DFT results

Compound & Case & Method & Co-F distance [Å] & Co-Cl distance [Å] & Shortest Co-N distance (center to ligand) [Å] & Longest Co-N distance (center to ligand) [Å] & Cl-Co-F angle [degrees] & Smallest Cl-Co-N angle [degrees] \\
\hline
gaseous CoFCl(tmeda)⁺ & quintet, cation of: chlorofluoro(tetramethylethylenediamine)cobalt & ωB97X-D3(BJ) & 1.728 & 2.085 & 2.058 & 2.063 & 132 & 110 \\